CuSnZn2O4 (C2/m), -1.5% biaxial strain in the (001) plane
functional: PET-OMat-S (machine-learned potential)
E_strain: 2.576 meV/atom
average in-plane stress (tensile positive): -2.072 GPa

InGaN2 (Cm), -0.75% biaxial strain in the (010) plane
functional: MACE-MPA-0 (machine-learned potential)
E_strain: 1.249 meV/atom
average in-plane stress (tensile positive): -1.944 GPa

Ag3Cu3Al2 (R-3m), -2.4% biaxial strain in the (0001) plane
functional: DFT-PBEsol
E_strain: 13.51 meV/atom
average in-plane stress (tensile positive): -6.572 GPa

ordered Ge1.5Si1.5N4 (P-6), -1.6% biaxial strain in the (0001) plane
functional: PET-OMat-S (machine-learned potential)
E_strain: 8.520 meV/atom
average in-plane stress (tensile positive): -7.363 GPa

A-type Lu2O3 (P-3m1), +1.5% biaxial strain in the (0001) plane
functional: LAK
E_strain: 3.604 meV/atom
average in-plane stress (tensile positive): 4.436 GPa

GeSi2 (Cm), -1% uniaxial strain along [010]
functional: GFN1-xTB (tight binding)
E_strain: 0.830 meV/atom
uniaxial stress σ (positive in tension): -1.172 GPa

TiVO4 (P-421m), -3% biaxial strain in the (100) plane
functional: DFT-PBEsol
remark: doubtful
E_strain: 16.99 meV/atom

In2AlGaN4 (Cm), +1% biaxial strain in the (100) plane
functional: GFN1-xTB (tight binding)
E_strain: 1.493 meV/atom
average in-plane stress (tensile positive): 1.589 GPa

Cu2ZnSnS4 (I-4), -2% uniaxial strain along [001]
functional: PET-OMat-S (machine-learned potential)
E_strain: 1.132 meV/atom
uniaxial stress σ (positive in tension): -0.875 GPa

WS3 (Pm-3m), +1.5% biaxial strain in the (001) plane
functional: optB88-vdW
remark: doubtful
E_strain: 7.801 meV/atom

In7PAs6 (R3), +1.5% biaxial strain in the (11-20) plane
functional: GFN1-xTB (tight binding)
E_strain: 2.677 meV/atom
average in-plane stress (tensile positive): 1.078 GPa

In2GaAsSb2 (Pmn21), +2.4% uniaxial strain along [100], other dimensions held
functional: PET-OMat-S (machine-learned potential)
E_strain: 4.287 meV/atom
uniaxial stress σ (positive in tension): 1.752 GPa